{"formula": "Sr₄Sb₂O", "sg": "I4mm", "xc": "HSE06 with spin-orbit coupling", "difference between the direct and fundamental band gaps (HSE06+SOC) [eV]": 0.13, "Eg(HSE06) − Eg(HSE06+SOC) [eV]": 0.19}
{"formula": "Sn₃Bi₂Se₆", "sg": "R3̄m", "xc": "HSE06 with spin-orbit coupling", "difference between the direct and fundamental band gaps (HSE06+SOC) [eV]": 0.15, "Eg(HSE06) − Eg(HSE06+SOC) [eV]": 0.39}